## additional Cd atom in porous low-k organosilicate (SiCOH) containing two CH3 groups for every three Si, q = +2, midgap Fermi level, mean over the most stable site in each supercell
r2SCAN results
remark: not checked against measurements; the glass is a bond-switching model
solution energy (against bulk Cd): 3.87 eV
solution energy (against a free Cd atom): 2.80 eV

## Ti [P6₃/mmc, No. 194], lithium on a lattice site
PBEsol on r²SCAN geometries results
remark: not checked against measurements
solution energy (against bulk Li): 0.92 eV

## NbN [P-6m2, No. 187], beryllium-on-nitrogen substitution
r2SCAN results
remark: not checked against measurements
solution energy (against bulk Be and N2): 6.22 eV

## Mo₃Si [Pm-3n, No. 223], zinc interstitial
optB86b-vdW on r²SCAN geometries results
remark: not checked against measurements
solution energy (against bulk Zn): 5.80 eV